First-principles data

PBE+D3 gives In3Al5N8 (P3m1, #156) a computed direct gap Eg,dir of 0.561 eV.